When a Se vacancy with added NH near the interface of amorphous HfO2 on monolayer WSe2 (1.6 Å into the monolayer WSe2 from interface 1) is calculated with r2SCAN+rVV10 (remark: one site in one model; one charge is only metastable; the passivant doesn't stay bonded at the defect; the same calculation in HSE06 missed its lab check), the (+1/0) charge transition level above the VBM of monolayer WSe2 is -0.21 eV.
When a V_N center near the BN (hexagonal)/WSe2 (monolayer) interface (1.9 Å into the h-BN from interface 1) is calculated with HISS (remark: one site in one model; one charge is only metastable; includes a wider rearrangement of the stack; the same calculation in HSE06 missed its lab check), the (+1/0) charge transition level above the VBM of monolayer WSe2 is 1.91 eV.